First-principles data

rev-vdW-DF2 gives monolayer H-MoTe2 on a polar monolayer of CuGaP2Se6 (√3×√3 on 1×1 cells, rotated by 30°, the polar layer strained to fit, the polar layer's dipole away from H-MoTe2, which lies on its side without the Cu) (remark: not checked against measurements; the polarity is only the starting one, as the polar layer doesn't keep both; sensitive to the choice of valence shells) a layer-layer binding energy of 22.13 meV Å⁻² and a vertical distance between the nearest atomic planes of adjacent layers of 3.330 angstrom.

rev-vdW-DF2 predicts that an antiparallel bilayer of CdI2-type ZnBr2 on GaSe sliding from AbbA BaC to AbbA CbA stacking (site letters run upward, cations lowercase and anions uppercase, layers constrained to equal in-plane lattice constants) (remark: not checked against measurements; sensitive to the choice of valence shells) has an interlayer binding energy (in AbbA CbA stacking) of 14.39 meV/Å², a sliding barrier out of AbbA CbA stacking of 13.18 meV per unit cell, a sliding barrier per area (out of AbbA CbA stacking) of 1.072 meV/Å², a barrier to interlayer sliding from the AbbA BaC stacking order of 11.40 meV per unit cell and a peak interlayer shear stress (out of AbbA CbA stacking) of 243 MPa.

DFT-LDA gives a bilayer of HfSSe (Se-Hf-S from the bottom) on GaSe sliding from AbbA BcA to AbbA CaB stacking (sites lettered from the bottom, anions in capitals, strained to a common lattice) (remark: not checked against measurements; the LDA lacks long-range dispersion) an interlayer binding energy (in AbbA BcA stacking) of 11.14 meV/Å².

rev-vdW-DF2 gives a parallel bilayer of Bi2Te3 sliding from AbCaB CaBcA to AbCaB AbCaB stacking (site letters run upward through the stack, cations lowercase and anions uppercase) (remark: not checked against measurements; sensitive to the choice of valence shells) an interlayer binding energy (in AbCaB CaBcA stacking) of 21.64 meV/Å², a sliding barrier (out of AbCaB CaBcA stacking) of 64.58 meV per unit cell, a sliding barrier per area (out of AbCaB CaBcA stacking) of 3.890 meV/Å², a sliding barrier (out of AbCaB AbCaB stacking) of 14.41 meV per unit cell and a peak interlayer shear stress (out of AbCaB CaBcA stacking) of 712 MPa.

DFT-LDA gives an antiparallel bilayer of GaSe-type AlSe on HfSe2 sliding from AbC AccA to AbC BaaB stacking (site letters run upward, cations lowercase and anions uppercase, layers constrained to equal in-plane lattice constants) (remark: not checked against measurements; the LDA lacks long-range dispersion) an interlayer binding energy (in AbC AccA stacking) of 10.98 meV/Å².

r²SCAN+rVV10 predicts that a 4-layer GaSe stack with AbbA BaaB AccA CaaC stacking (site letters run upward through the stack, cations lowercase and anions uppercase) (remark: not checked against measurements) has a binding energy per interface between layers of 15.03 meV Å⁻², a ΔV (top vacuum − bottom vacuum) of -18.0 mV and a 2D polarization Pz (+z upward, normal to the layers) of -0.159 pC/m.

rev-vdW-DF2 predicts that a GaS multilayer of 3 layers with stacking sequence AbbA, BccB, CbbC (site letters run upward through the stack, cations lowercase and anions uppercase) (remark: not checked against measurements; this method probably binds layers somewhat too strongly) has a binding energy per interface between layers of 15.81 meV Å⁻².

optB86b-vdW predicts that MoS2 with 4 layers in the bottom-to-top sequence AbA, CaC, AcA, CbC (site letters run upward through the stack, cations lowercase and anions uppercase) (remark: not checked against measurements; this method probably binds layers somewhat too strongly) has a binding energy per interface between layers of 25.25 meV Å⁻².

rev-vdW-DF2 predicts that a parallel bilayer of boron phosphide sliding from Ab Bc to Ab Ca stacking (site letters run upward through the stack, cations lowercase and anions uppercase) (remark: not checked against measurements; this method probably binds layers somewhat too strongly) has a layer-layer binding energy of 19.56 meV Å⁻², an interlayer slip barrier of 10.54 meV per unit cell and a sliding energy barrier per unit area of 1.181 meV Å⁻².

optB86b-vdW gives a bilayer of WSSe (Se-W-S from the bottom) on WSSe (S-W-Se from the bottom) sliding from AbA BcB to AbA CaC stacking (at -2% biaxial strain, sites lettered from the bottom, anions in capitals) (remark: not checked against measurements; sensitive to the choice of valence shells) a layer-layer binding energy of 24.97 meV Å⁻², an interlayer slip barrier of 12.65 meV per unit cell, a sliding energy barrier per unit area of 1.457 meV Å⁻² and a maximum lateral force per unit area during interlayer sliding of 402 MPa.

DFT-LDA gives a bilayer of GaSe-type Ga2SSe (S-Ga-Ga-Se from the bottom) on GaSe sliding from AbbA BccB to AbbA CaaC stacking (site letters run upward, cations lowercase and anions uppercase, layers constrained to equal in-plane lattice constants) (remark: not checked against measurements; the LDA lacks long-range dispersion) an interlayer binding energy (in AbbA BccB stacking) of 8.84 meV/Å².

r²SCAN+rVV10 gives a bilayer of GaSe-type Ga2SSe (Se-Ga-Ga-S from the bottom) on ZrS2 sliding from AbC AbbA to AbC BccB stacking (site letters run upward, cations lowercase and anions uppercase, layers constrained to equal in-plane lattice constants) (remark: not checked against measurements) an interlayer binding energy (in AbC AbbA stacking) of 16.45 meV/Å², a sliding barrier height leaving AbC AbbA stacking of 18.89 meV per unit cell, an energy barrier per interface area for sliding out of AbC AbbA stacking of 1.620 meV Å⁻² and an activation energy for interlayer sliding from AbC BccB stacking of 7.45 meV per unit cell.